First-principles data

Hf3Ti9Sn6C8 (space group Pm) by r2SCAN => ΔEf -0.8 eV atom⁻¹
Sr2Sc7Hf2In3C3O2 (space group P4mm, #99) by r2SCAN => net magnetic moment μ 0.0 μB per atom
Co3AlSi4 (space group R-3m, #166) by r2SCAN => transport spin polarization (negative if minority spins dominate) 0.00 %, min. plasma freq. over all directions 2.59 eV, ħω_p (largest principal component) 5.11 eV, resistivity–mean free path product 13.2 10⁻¹⁶ Ω m², (ρλ)_min (best transport axis) 10.0 10⁻¹⁶ Ω m², resistivity scaling figure of merit ρ0 × λ (worst axis) 36.6 10⁻¹⁶ Ω m²
Sc3CO2 (space group P63/mmc, #194) by r2SCAN => ρ_calc 4.19 g/cm³, cohesive energy Ec 6.53 eV atom⁻¹, Fermi-level density of states 0.276 per eV per atom
MoN (space group Pnma), (101) surface, slab: large by r2SCAN => CO adsorption energy (r2SCAN) -2.64 eV
Er5Pd2Cu2(1 1 0) slab (space group I4/mmm, #139) by r2SCAN => surface energy 1.1 J/m2
LiTl11Sr12Br24Cl12 (space group Cm, #8) by r2SCAN+rVV10 => shear modulus of elasticity 9 GPa, Young's modulus of elasticity 24 GPa
NaY3GeS3 (space group I4132, #214) by r2SCAN => ΔEf -1.9 eV atom⁻¹
La3Bi5O12 (space group I213) by r2SCAN+U => ΔEf -2.2 eV atom⁻¹
BiScO3 (space group C2/c, #15) by r2SCAN+rVV10 => ρ_calc 7.40 g/cm³, energy relative to competing phases 19 meV/atom, cohesive energy Ec 5.67 eV atom⁻¹
Ta3V4C5As3 (space group P3m1) by r2SCAN => V/N 13 Å3/atom
AgFe2F7 (space group P-1) by r2SCAN => K0 62 GPa
HfGeSi(0 1 0) slab (space group Cmcm, #63), slab: large by r2SCAN => H adsorption energy (r2SCAN) -0.17 eV
Ta4Co2N (space group Fd-3m, #227) by r2SCAN => V/N 14 Å3/atom
Ga2Al7(0001) slab (space group R-3m, #166) by r2SCAN => Cl adsorption energy (r2SCAN) -0.61 eV
HgW2Se2S2 (space group P-3m1) by r2SCANh => ΔEf -0.6 eV atom⁻¹
Sr2MnCu2N (space group Cmmm, #65) by r2SCAN => V/N 20 Å3/atom
AuInO2 (space group R-3m, #166) by r2SCAN => net magnetic moment μ 0.0 μB per atom
SmCoGa5 (space group P4/mmm, #123) by r2SCAN => K0 94 GPa
CuIn5Se4S4 (space group F-43m) by r2SCAN+rVV10 => shear modulus of elasticity 23 GPa, Young's modulus of elasticity 62 GPa
CaAgN (space group I4/mmm, #139) by r2SCAN => net magnetic moment μ 0.0 μB per atom
Na3Y4AgSe6S2 (space group P2/m, #10) by r2SCAN => net magnetic moment μ 0.0 μB per atom
HfCoAs(0 1 3) slab (space group Pnma, #62), no spin by r2SCAN => work function Φ 4.0 eV
Ag3TaTe3Se (space group Pmn21, #31) by an optimally tuned hybrid with spin-orbit coupling => computed bandgap 1.3 eV
SrZrSiO5 (space group C2/c), no spin by r2SCAN => ΔEf -3.4 eV atom⁻¹
BaBeGeO4 (space group P21/c) by r2SCAN => ΔEf -2.6 eV atom⁻¹
Bi12SnO20 (space group I23) by r2SCAN => electronic dielectric permittivity εel (r2SCAN meta-GGA) 5.72
H2SiCO (space group I4/m, #87), no spin by r2SCAN+rVV10 => ρ_calc 1.94 g/cm³, cohesive energy Ec 5.08 eV atom⁻¹
NaLa2CoZnB (space group P4/nmm, #129) by r2SCAN+rVV10 => shear modulus of elasticity 24 GPa, Young's modulus of elasticity 58 GPa
LuFe2SiC (space group Cmcm, #63) by r2SCAN => K0 149 GPa
In17TaSb6S36 (space group Pm, #6) by HSEsol => computed E_gap with SO coupling 0.57 eV, ρ_calc 4.86 g/cm³, energy relative to competing phases 60 meV/atom
cubic Laves phase CeOs2(1 0 0) slab by r2SCAN => surface energy 2.1 J/m2